[LAK on r2SCAN geometries] cubic SiC (3C, F-43m) with 6.25% of the carbon atoms replaced by thallium (3.0×10²¹ cm⁻³), neutral dopants on a regular lattice, r2SCAN cell of the dopant-free crystal, SOC off (remark: not checked against measurements; its carriers are neither clearly free nor bound; the conduction band edge is ill-defined): energy shift of the lowest minority-spin split CBM level relative to the undoped host = -1.096 eV, minority-spin CB edge spectral weight in the lowest split component = 28 %, energy of the second-lowest minority-spin CBM-derived level relative to the undoped CBM = 0.421 eV, host CBM character of the second-lowest CBM-derived minority-spin level = 61 %
[r²SCAN] GaAs (space group F-43m) doped with 3.4×10²⁰ cm⁻³ Pb occupying 1.56% of the Ga sublattice, neutral dopants on a regular lattice, r2SCAN cell of the dopant-free crystal, SOC off (remark: not checked against measurements; its carriers are neither clearly free nor bound; the conduction band edge is ill-defined): doping-induced shift of the lowest level of the split conduction band edge = -0.158 eV, spectral weight of the lowest level of the split conduction band edge = 47 %, energy shift on doping of the second-lowest component of the split conduction band minimum = 0.071 eV, spectral weight carried by the second-lowest level arising from the conduction-band-edge splitting = 52 %
[LAK on r2SCAN geometries] hexagonal SiC (4H, P6₃mc) with 3.0×10²¹ Mn atoms/cm³ occupying 6.25% of the C positions, neutral dopants in a periodic supercell, hexagonal site with 4 Si neighbours, lattice fixed at the undoped host's r2SCAN values, site symmetry m, without spin-orbit coupling (remark: not checked against measurements; another form is close in energy, and other methods may prefer it; the conduction band edge is ill-defined): energy shift of the lowest minority-spin split CBM level relative to the undoped host = -0.699 eV, minority-spin CB edge spectral weight in the lowest split component = 22 %, energy of the second-lowest minority-spin CBM-derived level relative to the undoped CBM = 0.073 eV, host CBM character of the second-lowest CBM-derived minority-spin level = 22 %, minority-spin doping-induced shift of the third-lowest split conduction band edge level = 0.216 eV, share of spectral weight in the third-lowest sublevel of the split CBM, minority spin = 29 %
[r²SCAN] MgZnO2(Pmc21):W_Mg 12.5%, 2.6×10²¹ cm⁻³, ordered alloy, periodic dopants in charge state q = 0, undoped lattice parameters from r2SCAN, w/o SOC (remark: not checked against measurements; the host is distorted throughout the cell; the conduction band edge is ill-defined): shift of the lowest majority-spin component of the split CBM relative to the undoped CBM = -1.336 eV, share of spectral weight held by the lowest level resulting from the splitting of the majority-spin CBM = 46 %, shift ΔE of the second-lowest CBM-derived majority-spin level upon doping = 0.972 eV, spectral weight of the second-lowest level into which the conduction band edge splits, majority spin = 43 %
[TASK on r2SCAN geometries] AlN in the P63mc structure containing 6.7×10²⁰ carbon impurities per cubic centimeter on 1.39% of the aluminum lattice positions, neutral dopant superlattice, lattice fixed at the undoped r2SCAN value, Cs site, without SOC (remark: not checked against measurements; another form is close in energy, and other methods may prefer it): shift of the lowest majority-spin component of the split CBM relative to the undoped CBM = -0.231 eV, share of spectral weight held by the lowest level resulting from the splitting of the majority-spin CBM = 66 %, shift ΔE of the second-lowest CBM-derived majority-spin level upon doping = 0.337 eV, spectral weight of the second-lowest level into which the conduction band edge splits, majority spin = 30 %
[TASK on r2SCAN geometries] F-43m 3C-SiC with Mg impurities filling 6.25% of the C sites (N_Mg = 3.0×10²¹ cm⁻³), periodic dopant array, charge state q = 0, cell fixed to the undoped r2SCAN lattice, local symmetry 3m, no SOC (remark: not checked against measurements; another form is close in energy, and other methods may prefer it; the conduction band edge is ill-defined): doping-induced shift of the lowest level of the split conduction band edge = -0.460 eV, spectral weight of the lowest level of the split conduction band edge = 36 %, energy shift on doping of the second-lowest component of the split conduction band minimum = 0.005 eV, spectral weight carried by the second-lowest level arising from the conduction-band-edge splitting = 28 %, energy shift due to doping of the third-lowest-lying level of the split conduction band bottom = 0.138 eV, share of spectral weight in the third-lowest sublevel of the split CBM = 30 %
[TASK on r2SCAN+rVV10 geometries] 2H-MoSe2 (P63/mmc) with Br on 2.08% of the Se sites (6.7×10²⁰ cm⁻³), bulk layered crystal, periodic array of neutral dopants, at the undoped r2SCAN+rVV10 lattice, no spin-orbit coupling (remark: not checked against measurements; its carriers are neither clearly free nor bound; the conduction band edge is ill-defined): shift of the lowest majority-spin component of the split CBM relative to the undoped CBM = -0.254 eV, share of spectral weight held by the lowest level resulting from the splitting of the majority-spin CBM = 20 %, shift ΔE of the second-lowest CBM-derived majority-spin level upon doping = -0.068 eV, spectral weight of the second-lowest level into which the conduction band edge splits, majority spin = 21 %, third-lowest conduction band edge sublevel shift on doping (majority spin) = -0.026 eV, third-lowest split CB-edge level spectral weight, majority spin = 40 %
[LAK on r2SCAN geometries] Ge-doped InGaZnO4 (R3m, 25% of Zn sites substituted, 3.1×10²¹ cm⁻³), Ga and Zn on separate crystal planes, periodically arranged neutral dopants, cell fixed to the undoped r2SCAN one, site point group m, spin-orbit interaction omitted (remark: not checked against measurements; the host is distorted throughout the cell; the conduction band edge is ill-defined): doping-induced shift of the lowest level of the split conduction band edge = -1.101 eV, spectral weight of the lowest level of the split conduction band edge = 44 %, energy shift on doping of the second-lowest component of the split conduction band minimum = 0.973 eV, spectral weight carried by the second-lowest level arising from the conduction-band-edge splitting = 47 %